First-principles data

When the recoil ejection of AlF from the surface of α-phase Al₂O₃(0001), bare before modification, O replaced by 2 F, 7.3 per nm² (one trajectory at 0 K in a 1.37 nm² cell, AlF recoiling as a unit along the outward normal with 8.51 eV, having 1 Al-O and 2 Al-F bonds to the surface and its Al 0.88 Å under the highest atom) is calculated with r2SCAN molecular dynamics, the ejection angle from the surface normal as the AlF₃ clears the surface is 56 degrees, the lateral center-of-mass kinetic energy of AlF₃ upon detachment from the surface is 0.63 eV, the rovibrational kinetic energy of AlF₃ as it clears the surface is 0.93 eV, the lattice kinetic energy as the departing AlF₃ clears the slab is 0.49 eV and the max atomic displacement (slab atoms, at the time of AlF₃ escape) is 0.32 Å.
We ran r2SCAN molecular dynamics on the recoil ejection of Hf from the surface of hydroxylated monoclinic HfO2(001), with 7.6 bridging OH per nm², then modified (OH replaced by F: 0.9 per nm²) (surface-normal outward recoil, E_r = 17.22 eV, Hf with 5 Hf-O / 1 Hf-F bonds to the surface, 1.75 Å below the topmost atom, lateral cell 1.06 nm², 0 K, one trajectory) (remark: may be off, as the trajectory didn't conserve energy well) and found that its ejection angle from the surface normal as the HfFO(OH) clears the surface is 19 degrees, its lateral center-of-mass kinetic energy of HfFO(OH) upon detachment from the surface is 0.21 eV, its rovibrational kinetic energy of HfFO(OH) as it clears the surface is 1.92 eV, its lattice kinetic energy as the departing HfFO(OH) clears the slab is 2.34 eV and its max atomic displacement (slab atoms, at the time of HfFO(OH) escape) is 2.28 Å.